{"compound": "a-InGaZnO₄ model prepared by cooling at 3 K/ps", "system": "Zn atom (bonded to 5 O; 3.22 Å from the defect) at an O vacancy (charge +2; the missing O was bonded to 1 In, 1 Ga and 1 Zn; nearest metals Ga at 2.2 Å, In at 2.3 Å, Zn at 2.3 Å, Zn at 2.7 Å and Zn at 3.2 Å)", "method": "r2SCAN", "remark": "such values missed their lab check; a learned potential made the glass", "C_Q (e²qQ/h) of ⁶⁷Zn [MHz]": -11.1, "quadrupolar asymmetry": 0.28}